tetragonal TaNbSe₈ (P422)
functional: GGA-PBEsol
density of states at the Fermi level: 0.253 states/eV per atom
shear modulus (Hill average): 37.46 GPa
Young's modulus (Hill average): 91.72 GPa
elastic constant C11: 123.8 GPa
elastic constant C12: 28.14 GPa
elastic constant C13: 14.64 GPa

orthorhombic Re₂NiSn (Ama2)
functional: GGA-PBE
density of states at the Fermi level: 0.709 states/eV per atom

hexagonal germanium telluride (P6₃/mmc)
functional: rev-vdW-DF2
density of states at the Fermi level: 0.137 states/eV per atom
energy relative to the rocksalt structure: 56.16 meV/atom

trigonal PbSiGe₂ (P3m1), at 1.5 GPa
functional: PW91
density of states at the Fermi level: 0.221 states/eV per atom
mean Fermi velocity: 4.313 10⁵ m/s

rock-salt NbC (Fm-3m)
functional: PBEsol+SOC
density of states at the Fermi level: 0.359 states/eV per atom
mean Fermi velocity: 8.077 10⁵ m/s

hexagonal cadmium telluride (P6₃/mmc)
functional: GGA-PBEsol
density of states at the Fermi level: 0.252 states/eV per atom
mean Fermi velocity: 4.357 10⁵ m/s

AgAl (Pmmn), +2.4% biaxial strain in the (010) plane
functional: GGA-PBEsol
density of states at the Fermi level: 0.245 states/eV per atom

CdIn (R-3m)
functional: RPBE
density of states at the Fermi level: 0.425 states/eV per atom
mean Fermi velocity: 15.56 10⁵ m/s

monoclinic Pt₃Cd₄ (C2/m)
functional: optB86b-vdW
density of states at the Fermi level: 0.417 states/eV per atom

orthorhombic WMoO₄ (Cmmm), +1.5% uniaxial strain along [010]
functional: RPBE
density of states at the Fermi level: 0.295 states/eV per atom

Zr3Sc (Pm-3m)
functional: revPBE
remark: doubtful
density of states at the Fermi level: 1.690 states/eV per atom

Ca2TiNbSe6 (P-3m1)
functional: GGA-PBE
density of states at the Fermi level: 0.167 states/eV per atom